- aqueous-phase oxidation of SiH2F-GeH3 (a cluster representing SiGe) at the Si-Ge bond by the HO2⁻ ion, 3 additional explicit water molecules, 1 M etchant, stepwise oxidation: r2SCAN-D4/SMD//B3LYP-D4 (remark: this method missed its lab check; another path, with a much lower barrier, may be taken instead; ωB97M-V's barriers for Ge and SiGe are far above those from measured etch rates) free energy of activation ΔG_act (25 °C, max. rise from reactants or any prior minimum) 23.0 kJ mol⁻¹, log10(k_Eyring/s⁻¹) per bond at 25 °C with 1 mol/L etchant 8.8
- aqueous cleavage of the Ge-Ge bond of Ge(GeH3)(OH)2-GeH3 (a cluster model of germanium) by HF with acetic acid, extra explicit H2O: 3, etchant: 1 mol/L, preassociated, mechanism: associative: ωB97M-V/SMD//B3LYP-D4 (remark: this method missed its lab check; ωB97M-V's barriers for Ge and SiGe are far above those from measured etch rates) free energy of activation ΔG_act (25 °C, max. rise from reactants or any prior minimum) 126.9 kJ mol⁻¹, log10 of the pseudo-first-order Eyring rate constant per bond in s⁻¹ at 25 °C and 1 mol/L preassociated etchant -9.4
- the aqueous cleavage of the Si-N bond of Si(NH2)3-N(SiH3)2 (a cluster model of silicon nitride) by water (helped by H2SO4), 3 further explicit waters, etchant at 1 mol/L, its parts already together, associative path: PBE0-D3(BJ)/SMD//B3LYP-D4 (remark: this method missed its lab check; probably overstates the barrier, as another protonated group would leave first; ωB97M-V's Si-N barriers are far below those from measured etch rates) largest free energy barrier at 25 °C measured from the reactants or any preceding on- or off-pathway minimum 82.2 kJ mol⁻¹, log10 of the pseudo-first-order Eyring rate constant per bond in s⁻¹ at 25 °C and 1 mol/L preassociated etchant -1.6
- rupture of the B–O bond of BF2-OSi(OH)3 (a molecular model of borosilicate glass) by the OH⁻ anion in water, with 3 extra explicit water molecules and 1 M etchant, via an associative route: PBE0-D3(BJ)/SMD//B3LYP-D4 (remark: this method missed its lab check; rough, as its top isn't a saddle) free energy of activation ΔG_act (25 °C, max. rise from reactants or any prior minimum) 91.3 kJ mol⁻¹, log10(k_Eyring/s⁻¹) per bond at 25 °C with 1 mol/L etchant -3.2
- the aqueous oxidation of the Ge-Si bond of Ge(OSiH3)2(SiH3)-SiH3 (a cluster model of SiGe under its native oxide) by H2O2, 3 further explicit waters, etchant at 1 mol/L, multistep oxidation: r2SCAN-D4/SMD//B3LYP-D4 (remark: this method missed its lab check; ωB97M-V's barriers for Ge and SiGe are far above those from measured etch rates) free energy of activation ΔG_act (25 °C, max. rise from reactants or any prior minimum) 76.4 kJ mol⁻¹, log10(k_Eyring/s⁻¹) per bond at 25 °C with 1 mol/L etchant -0.6
- the aqueous oxidation of the Si-Si bond of Si(SiH3)2(OH)-SiH3 (a cluster model of silicon) by H2O2 with HF, 3 further explicit waters, etchant at 1 mol/L, its parts already together, one-step oxidation: LC-ωPBE-D3(BJ)/SMD//B3LYP-D4 (remark: this method missed its lab check) free energy of activation ΔG_act (25 °C, max. rise from reactants or any prior minimum) 122.5 kJ mol⁻¹, log10 of the pseudo-first-order Eyring rate constant per bond in s⁻¹ at 25 °C and 1 mol/L preassociated etchant -8.7
- HF2⁻-induced splitting of the Si–N bond of the water-solvated silicon nitride cluster Si(OH)3-NHSiH3, with 3 extra explicit water molecules and 1 M etchant, via an associative route: DLPNO-CCSD(T)/CBS//B3LYP-D4 plus ωB97M-V/SMD solvation (remark: this method missed its lab check; ωB97M-V's Si-N barriers are far below those from measured etch rates) free energy of activation ΔG_act (25 °C, max. rise from reactants or any prior minimum) 64.3 kJ mol⁻¹, log10(k_Eyring/s⁻¹) per bond at 25 °C with 1 mol/L etchant 1.5
- Si-Si scission by H2O(l) (Si model cluster: Si(SiH3)2(OH)-SiH3), no further explicit waters, etchant at 1 mol/L, direct path with no adduct: DLPNO-CCSD(T)/CBS//B3LYP-D4 plus ωB97M-V/SMD solvation (remark: this method missed its lab check) free energy of activation ΔG_act (25 °C, max. rise from reactants or any prior minimum) 161.0 kJ mol⁻¹, log10 of the Eyring rate constant per bond (s⁻¹) in pure water at 25 °C -15.4